First-principles data

Formula & Space group & Functional & Formation energy [eV per atom] \\
\hline
TaWFe₂B₂ & Pmn2₁, orthorhombic & r²SCAN & -0.44 \\
LaRhPd₂ & P4/mmm, tetragonal & GGA-PBE & -0.58 \\